At the harmonic transition-state theory on optB88-vdW//rev-vdW-DF2 level, the reaction MoO2I2* + BH2* → MoO2I* + BH2I* on Mo(110) (remark: the same calculation in rev-vdW-DF2 missed its lab check on barriers; no saddle, and the path may rise further; a reactant or product has no intact minimum) shows a log10 of the forward rate constant in s⁻¹ at 200 °C, per site at unit coverages of -3.3, a log10 of the forward rate constant in s⁻¹ at 300 °C, per site at unit coverages of -0.6 and a log10 of the forward rate constant in s⁻¹ at 400 °C, per site at unit coverages of 1.3.
At the harmonic transition-state theory on rev-vdW-DF2 level, bond cleavage in SiH₃SiH* yielding SiH₃* and SiH* on a hexagonal MoSi₂(101̄1) surface terminated by Si atoms (remark: this method missed its lab check on barriers; the surface itself rearranges; an earlier saddle may be higher) shows a log10 of the forward rate coefficient in s⁻¹ at 200 °C of 7.3, a log10 of the forward rate coefficient in s⁻¹ at 300 °C of 8.4 and a log10 of the forward rate coefficient in s⁻¹ at 400 °C of 9.1.
At the harmonic transition-state theory on r²SCAN+rVV10//rev-vdW-DF2 level, the reaction CH3NHC* → CH2NHC* + H* on Ir(111) (remark: the same calculation in rev-vdW-DF2 missed its lab check on barriers) shows a log10 of the forward rate coefficient in s⁻¹ at 200 °C of 2.2, a log10 of the forward rate coefficient in s⁻¹ at 300 °C of 3.8, a log10 of the forward rate coefficient in s⁻¹ at 400 °C of 4.9 and a log₁₀(k_−1/s⁻¹), reverse step, per site with θ = 1 for each reacting adsorbate, T = 300 °C of 6.6.
According to harmonic transition-state theory on RPBE//rev-vdW-DF2, the step with initial state cyclo[C(CH(CH₃)₂)CHCHC(CH₃)(O)CHCH]* and final state cyclo[C(CH(CH₃)₂)CHCC(CH₃)(O)CHCH]* + H* on Ru (101̄5) has a log10 of the forward rate coefficient in s⁻¹ at 200 °C of 2.8, a log10 of the forward rate coefficient in s⁻¹ at 300 °C of 4.5, a log10 of the forward rate coefficient in s⁻¹ at 400 °C of 5.6 and a log₁₀(k_−1/s⁻¹), reverse step, per site with θ = 1 for each reacting adsorbate, T = 300 °C of 6.1.
According to harmonic transition-state theory on optB88-vdW//rev-vdW-DF2, the reaction Al(C2H5)2* + TaBr5* → Al(C2H5)2Br* + TaBr4* on Al-terminated Al3Ta(110) (remark: the same calculation in rev-vdW-DF2 missed its lab check on barriers; a lower minimum lies just before the saddle) has a log10 of the forward rate constant in s⁻¹ at 200 °C, per site at unit coverages of 12.0, a log10 of the forward rate constant in s⁻¹ at 300 °C, per site at unit coverages of 11.9 and a log10 of the forward rate constant in s⁻¹ at 400 °C, per site at unit coverages of 11.8.
At the harmonic transition-state theory on rev-vdW-DF2 level, the elementary step SiICH₃* + * → CH₃* + SiI* on Si-terminated TiSi₂(111) in the C54 phase (remark: this method missed its lab check on barriers) shows a log10 of the forward rate coefficient in s⁻¹ at 200 °C of -0.4, a log10 of the forward rate coefficient in s⁻¹ at 300 °C of 2.0, a log10 of the forward rate coefficient in s⁻¹ at 400 °C of 3.7 and a log₁₀(k_−1/s⁻¹), reverse step, per site with θ = 1 for each reacting adsorbate, T = 300 °C of 5.3.
According to harmonic transition-state theory on rev-vdW-DF2, the decomposition AlBrI₃* → AlI₃* + Br* over Al-terminated γ-TiAl(110) (remark: this method missed its lab check on barriers; a reactant or product has no intact minimum) has a log10 of the forward rate coefficient in s⁻¹ at 200 °C of 6.8, a log10 of the forward rate coefficient in s⁻¹ at 300 °C of 7.7 and a log10 of the forward rate coefficient in s⁻¹ at 400 °C of 8.4.
At the harmonic transition-state theory on optB88-vdW//rev-vdW-DF2 level, SiCl₂I₂* → SiCl₂I* + I* on the Si-terminated TaSi₂(101̄2) surface (remark: the same calculation in rev-vdW-DF2 missed its lab check on barriers) shows a log10 of the forward rate coefficient in s⁻¹ at 200 °C of 11.5, a log10 of the forward rate coefficient in s⁻¹ at 300 °C of 11.7, a log10 of the forward rate coefficient in s⁻¹ at 400 °C of 11.8 and a log10 of the reactive sticking coefficient at 300 °C of -0.4.
According to harmonic transition-state theory on rev-vdW-DF2, the dissociation of Al(CH₃CH(CH₂)CH₃)Br₂* into Al(CH₃CH(CH₂)CH₃)Br* and Br* on Al-terminated Al₃Ti(110) (remark: this method missed its lab check on barriers) has a log10 of the forward rate coefficient in s⁻¹ at 200 °C of 11.5, a log10 of the forward rate coefficient in s⁻¹ at 300 °C of 11.7, a log10 of the forward rate coefficient in s⁻¹ at 400 °C of 11.9, a log₁₀(k_−1/s⁻¹), reverse step, per site with θ = 1 for each reacting adsorbate, T = 300 °C of 12.2 and a log10 of the reactive sticking coefficient at 300 °C of 0.0.
According to harmonic transition-state theory on optB88-vdW//rev-vdW-DF2, AlH(CH₃)* dissociation into AlH* and CH₃* on the Al-terminated θ-CuAl₂(001) surface (remark: the same calculation in rev-vdW-DF2 missed its lab check on barriers) has a log10 of the forward rate coefficient in s⁻¹ at 200 °C of 6.3, a log10 of the forward rate coefficient in s⁻¹ at 300 °C of 7.3, a log10 of the forward rate coefficient in s⁻¹ at 400 °C of 8.0 and a log₁₀(k_−1/s⁻¹), reverse step, per site with θ = 1 for each reacting adsorbate, T = 300 °C of 8.7.
At the harmonic transition-state theory on RPBE//rev-vdW-DF2 level, the reaction CHCHCHCHCHCHCC* → CHCHCHCC* + CHCHCH* on Cu(111) shows a log10 of the forward rate coefficient in s⁻¹ at 200 °C of -0.1, a log10 of the forward rate coefficient in s⁻¹ at 300 °C of 2.2, a log10 of the forward rate coefficient in s⁻¹ at 400 °C of 3.8 and a log₁₀(k_−1/s⁻¹), reverse step, per site with θ = 1 for each reacting adsorbate, T = 300 °C of 9.2.
According to harmonic transition-state theory on r²SCAN+rVV10//rev-vdW-DF2, the reaction Al(C2H5)F* → AlF* + C2H5* on Al/Co-terminated CoAl(110) (remark: the same calculation in rev-vdW-DF2 missed its lab check on barriers; the slab's lower magnetic state isn't used) has a log10 of the forward rate coefficient in s⁻¹ at 200 °C of 11.1, a log10 of the forward rate coefficient in s⁻¹ at 300 °C of 11.2, a log10 of the forward rate coefficient in s⁻¹ at 400 °C of 11.3 and a log₁₀(k_−1/s⁻¹), reverse step, per site with θ = 1 for each reacting adsorbate, T = 300 °C of 7.4.
According to harmonic transition-state theory on optB88-vdW//rev-vdW-DF2, PtCl₂(CO)₂(ads) → PtCl₂(CO)(ads) + CO(ads) on PtSi(011) with Si termination, axes b < a < c (remark: the same calculation in rev-vdW-DF2 missed its lab check on barriers; a pose with a barely broken bond is lower; it probably has a faster way to split; only an estimate, as no saddle converged) has a log10 of the forward rate coefficient in s⁻¹ at 200 °C of 11.9, a log10 of the forward rate coefficient in s⁻¹ at 300 °C of 12.1 and a log10 of the forward rate coefficient in s⁻¹ at 400 °C of 12.2.
At the harmonic transition-state theory on optB88-vdW//rev-vdW-DF2 level, CH₃CH₂CH₂CH₃* → CH₃CH₂CH₂CH₂* + H* on N/Ti-terminated TiN(100) (remark: the same calculation in rev-vdW-DF2 missed its lab check on barriers) shows a log10 of the forward rate coefficient in s⁻¹ at 200 °C of -3.7, a log10 of the forward rate coefficient in s⁻¹ at 300 °C of -1.0, a log10 of the forward rate coefficient in s⁻¹ at 400 °C of 0.8, a log₁₀(k_−1/s⁻¹), reverse step, per site with θ = 1 for each reacting adsorbate, T = 300 °C of 7.3 and a log10 of the reactive sticking coefficient at 300 °C of -12.1.
At the harmonic transition-state theory on optB88-vdW//rev-vdW-DF2 level, CH₃C* → CH₂C* + H* on Si/Ti-terminated Ti₅Si₃(0001) (remark: the same calculation in rev-vdW-DF2 missed its lab check on barriers; the program warned about an electronic state; the barrier may be too low, as DFT didn't follow the whole path) shows a log10 of the forward rate coefficient in s⁻¹ at 200 °C of 5.6, a log10 of the forward rate coefficient in s⁻¹ at 300 °C of 7.0, a log10 of the forward rate coefficient in s⁻¹ at 400 °C of 7.9 and a log₁₀(k_−1/s⁻¹), reverse step, per site with θ = 1 for each reacting adsorbate, T = 300 °C of 0.0.
According to harmonic transition-state theory on rev-vdW-DF2, Al(C₂H₅)₂(a) → Al(C₂H₅)(a) + C₂H₅(a), RhAl(110), Al/Rh termination (remark: this method missed its lab check on barriers) has a log10 of the forward rate coefficient in s⁻¹ at 200 °C of 11.2, a log10 of the forward rate coefficient in s⁻¹ at 300 °C of 11.5, a log10 of the forward rate coefficient in s⁻¹ at 400 °C of 11.7 and a log₁₀(k_−1/s⁻¹), reverse step, per site with θ = 1 for each reacting adsorbate, T = 300 °C of 8.7.
According to harmonic transition-state theory on RPBE//rev-vdW-DF2, the reaction CHCHCHCCHC* → CCHCHCCHC* + H* on Rh(111) has a log10 of the forward rate coefficient in s⁻¹ at 200 °C of 10.3, a log10 of the forward rate coefficient in s⁻¹ at 300 °C of 10.8, a log10 of the forward rate coefficient in s⁻¹ at 400 °C of 11.2 and a log₁₀(k_−1/s⁻¹), reverse step, per site with θ = 1 for each reacting adsorbate, T = 300 °C of 7.9.
According to harmonic transition-state theory on optB88-vdW//rev-vdW-DF2, *COH → *OH + *C on β-Mo₂N(001) (Mo/N-terminated) (remark: the same calculation in rev-vdW-DF2 missed its lab check on barriers) has a log10 of the forward rate coefficient in s⁻¹ at 200 °C of 12.3, a log10 of the forward rate coefficient in s⁻¹ at 300 °C of 12.4, a log10 of the forward rate coefficient in s⁻¹ at 400 °C of 12.5 and a log₁₀(k_−1/s⁻¹), reverse step, per site with θ = 1 for each reacting adsorbate, T = 300 °C of -0.4.
According to harmonic transition-state theory on optB88-vdW//rev-vdW-DF2, the reaction Ta((CH3)3CN)(N(CH3)2)3(NH)* → Ta((CH3)3CN)(HN(CH3)2)(N(CH3)2)2N* on N-terminated ε-TaN(10-11) (remark: the same calculation in rev-vdW-DF2 missed its lab check on barriers) has a log10 of the forward rate coefficient in s⁻¹ at 200 °C of 0.1, a log10 of the forward rate coefficient in s⁻¹ at 300 °C of 2.2, a log10 of the forward rate coefficient in s⁻¹ at 400 °C of 3.7 and a 300 °C reverse rate constant, log10(k/s⁻¹) of 2.8.
According to harmonic transition-state theory on r²SCAN+rVV10//rev-vdW-DF2, SiCl_ads + H_ads -> HCl_ads + Si_ads on CoSi(100) (mixed Co/Si-terminated) (remark: the same calculation in rev-vdW-DF2 missed its lab check on barriers; the slab's lower magnetic state isn't used) has a log10 of the forward rate constant in s⁻¹ at 200 °C, per site at unit coverages of 1.8, a log10 of the forward rate constant in s⁻¹ at 300 °C, per site at unit coverages of 3.8, a log10 of the forward rate constant in s⁻¹ at 400 °C, per site at unit coverages of 5.2 and a log₁₀(k_−1/s⁻¹), reverse step, per site with θ = 1 for each reacting adsorbate, T = 300 °C of 11.4.
At the harmonic transition-state theory on optB88-vdW//rev-vdW-DF2 level, the reaction CCCHCHCC* → CCCHCCC* + H* on Al/Ir-terminated IrAl(110) (remark: the same calculation in rev-vdW-DF2 missed its lab check on barriers; a much lower path may exist) shows a log10 of the forward rate coefficient in s⁻¹ at 200 °C of -6.5, a log10 of the forward rate coefficient in s⁻¹ at 300 °C of -2.9, a log10 of the forward rate coefficient in s⁻¹ at 400 °C of -0.3 and a log₁₀(k_−1/s⁻¹), reverse step, per site with θ = 1 for each reacting adsorbate, T = 300 °C of 2.5.